DFT results

Crystal & Space group & System & Functional & E$_{strain}$ [meV per atom] & Uniaxial stress σ (positive in tension) [GPa] \\
\hline
orthorhombic Hf1 Si1 Ta1 & Amm2, No. 38 & under uniaxial strain of -3% in the [010] direction & CHGNet 0.3.0 (machine-learned potential) & 3.359 & -2.121 \\